We ran r2SCAN + one-dimensional multiphonon theory with HSE06 coupling on the (B_{Si} + P_{Si}) complex in alpha-quartz SiO₂ (#154) (N↑ − N↓ equivalent to 1 μB at q = -1 and 0 μB at q = -2, higher-lying local minimum at q = -1) (remark: one charge is never the lowest (negative U); the pair isn't bound at some charges; one vibration describes it poorly; other routes probably dominate; such values missed their lab check badly, and real capture can be far faster) and found that its hole capture cross-section σp at room temperature via direct multiphonon emission, defect charge q = -2 before capture is 2.6e-22 cm².

When Ru(tmm)(CO)3 adsorbed on Al-terminated RuAl(100) precovered with 1.9 tmm per nm² (1.61 nm² cell, tmm: trimethylenemethane) is calculated with r2SCAN+rVV10//rev-vdW-DF2 (remark: the same calculation in rev-vdW-DF2 missed its lab check on clean surfaces), the binding energy to the surface (negative if bound) is -1.67 eV.

When the band of the free N-H stretch of hydrogen-bonded NH2 bonded to Hf and Si (one mode per cell) at the reacting site before the step N-HfCl2(NH2)* + NH3 → N-HfCl(NH2)2* + HCl (earlier: HfCl4 binds at N-H and loses Cl as HCl, then NH3 replaces the grafted group's Cl with NH2, releasing HCl) on β-Si₃N₄(0001) with 6.0 NH₂/nm² and 6.0 NH/nm² (1.5 nm² per periodic cell) is calculated with r2SCAN+rVV10 (remark: not checked against measurements), the IR band intensity per simulation cell (electric field along the surface normal) is 11 km/mol.

We ran r²SCAN on a Cr_{Mo} center in MoP (#187) (chemical potentials bounded by the elemental phases or spontaneous vacancy formation, competing compounds not considered) (remark: not checked against measurements) and found that its defect formation energy of dissolved Cr, Mo-rich chemical potentials, bulk Cr reference is 0.88 eV and its defect formation energy of dissolved Cr, P-rich chemical potentials, bulk Cr reference is -0.53 eV.

When Ir(hfac)(CO)₂* → Ir(CF₃C(O)CC(CF₃)O)(CO)₂* + H* on Ir(111) with 7.4 Si atoms nm⁻² preadsorbed (1.61 nm² cell, hfac: hexafluoroacetylacetonate) is calculated with harmonic transition-state theory on optB88-vdW//rev-vdW-DF2 (remark: the same calculation in rev-vdW-DF2 missed its lab check on clean surfaces' barriers; the surface itself rearranges; may be too fast, as any rise to the separated fragments isn't counted), the log10 k_fwd (s⁻¹) at 200 °C is -6.0, the log10 k_fwd (s⁻¹) at 300 °C is -2.5, the log10 k_fwd (s⁻¹) at 400 °C is 0.0 and the log10 of the probability of reaction per surface impingement from the gas at 300 °C is 0.0.

When an extra In atom in amorphous La2O3 (charge +1, Fermi level at mid-gap, mean over cells' lowest sites) is calculated with r2SCAN+rVV10 on r2SCAN geometries (remark: not checked against measurements; a learned potential made the glass; the glass settled further in some cells), the solution energy relative to bulk In is -0.87 eV and the solution energy relative to an isolated In atom is -3.52 eV.

When an O atom (neighbours Zn at 1.99 Å (which has 4 O), Zn at 2.01 Å (4 O), Zn at 2.05 Å (4 O), In at 2.17 Å (5 O); 2.59 Å from the defect) at an O vacancy (charge +2; the missing O was bonded to 1 In and 3 Zn; nearest metals Zn at 1.9 Å, Zn at 2.3 Å, In at 2.3 Å, Zn at 2.6 Å and Zn at 2.9 Å) in non-crystalline In-Zn oxide of metal composition In:Zn = 1:2 (1 eV line broadening, absolute energy scale set by the measured peak of ZnO) is calculated with r2SCAN with a full core hole (remark: such values missed their lab check; a learned potential made the glass), the X-ray absorption onset E_onset at the O K edge (0.25 Mb criterion) is 532.06 eV, the E_centroid (O K-edge XAS, 528–548 eV) is 538.17 eV, the O K-edge NEXAFS peak position (1st of 2) is 535.1 eV and the O K-edge absorption peak energy (2nd of 2 peaks) is 545.4 eV.

When a Fe_{Ta} center in TaSi₂ (#180) is calculated with r²SCAN (remark: not checked against measurements), the dissolution energy of Fe with elemental bulk Fe and Ta as reference states is 2.20 eV.

We ran r2SCAN+rVV10 on a surface Mg atom (bonded to 5 O, and to Cl of the adsorbate; 0.1 Å above the adsorbate-free surface's top heavy atom; one of 2 alike) beside the adsorbed product of the step Si2Cl6 → SiCl3* + SiCl3* (SiCl3 = trichlorosilyl) on bare MgO (100) substrate (areal coverage of 0.71 per square nanometer) (remark: the product may have lower forms) and found that its d_min(Mg–O) is 2.09 Å, its maximum bond distance r_max(Mg–O) is 2.18 Å and its substrate–adsorbate bond distance d(Mg–Cl) is 2.67 Å.

When the band of the wag of CH2 bonded to two C (mixed with the bend of CH bonded to two C and Ru; C-C stretch of CH bonded to two C and Ru; one mode per cell) at the reacting site after the step O-H* + Ru(EtCp)2 → O-Ru(EtCp)* + EtCpH on hydroxylated α-Al₂O₃(0001) with a bridging OH density of 15.3 nm⁻² (1.4 nm² per periodic cell) is calculated with r2SCAN+rVV10 (remark: the product may have lower forms), the assigned motion's contribution to the vibrational band is 32 %.

When a single Mo adatom at an A step (with a square microfacet) of fcc Co(111) is calculated with transition-state theory on RPBE (remark: the same calculation in r2SCAN+rVV10 missed its lab check on barriers; the adatom is metastable, as it's lower once it enters or rearranges the surface; functionals disagree on its spin), the Γ_edge per path for hops along the step foot at 25 °C is 2e+08 s⁻¹, the Γ_edge per path for hops along the step foot at 100 °C is 1.3e+09 s⁻¹, the Γ_edge per path for hops along the step foot at 250 °C is 1.2e+10 s⁻¹ and the Γ_edge per path for hops along the step foot at 400 °C is 3.8e+10 s⁻¹.

When the reaction Ni(acac)2* → Ni(acac)* + acac* on Ni/Si-terminated NiSi(010) (axes b < a < c) (acac: acetylacetonate) is calculated with RPBE//rev-vdW-DF2 (remark: the surface itself rearranges; the barrier may be far too high, as the path may not begin at the reactant's lowest pose; may include a sideways shift of the top layer, which this method favours), the activation energy from the adsorbed reactant is 0.00 eV.